Calculated properties

When Al3Ni4Mg [R-3m] is calculated with r²SCAN, the modulus of rigidity (G) is 72.4 GPa, the elastic modulus (E) is 188 GPa, the Poisson ratio is 0.30, the density is 5.81 g/cm³, the hydrostatic bulk modulus is 153 GPa and the A^U is 1.9.
When AuWNb2 [Cmmm] is calculated with r²SCAN, the ρλ along the worst axis is 15.2 ×10⁻¹⁶ Ω m².